Calculations on missing O atom with 2 H atoms added, near the boundary of amorphous Al2O3 on amorphous InGaZn4O7 (1.0 Å into the amorphous InGaZn4O7 from interface 1) with HSE (remark: one site in one model; shallow levels aren't counted; the passivant doesn't stay bonded at the defect) yield a lowest-formation-energy charge state with the Fermi level at the valence band edge of amorphous InGaZn4O7 of 4 e and a charge state of lowest formation energy at the conduction band minimum of amorphous InGaZn4O7 of 2 e.